crystal  symmetry  functional  result
Au2AlTe3  #9  r²SCAN+rVV10  plasma frequency ωp 2.66 eV; root mean square (RMS) electron velocity on the Fermi surface 4.48 ×10⁵ m/s; resistivity–mean free path product (ρλ) 33.0 ×10⁻¹⁶ Ω m²; minimum unscreened plasma frequency 2.37 eV; highest plasma frequency ωp in any direction 3.07 eV; product of bulk resistivity and mean free path (ρ0λ) along the optimal axis 24.1 ×10⁻¹⁶ Ω m²
Ag2Ga4Al3  #2  r²SCAN  L* value 92; CIE a* 0.00; b* -2; CIELAB chroma C* 2
K2H2Po  C2/c  r²SCAN shifted to the HSE06 gap + SOC  refractive index at 589 nm for light polarized at 31° to a 2.13; index of refraction along b at a wavelength of 589 nm 2.19; index of refraction at 589 nm for light polarized 52° from the c-axis 2.20
Cr4Al13Ge4  #216  r²SCAN  NN Al–Ge separation 2.39 Å; NN Cr–Ge separation 2.44 Å; NN Cr–Al separation 2.45 Å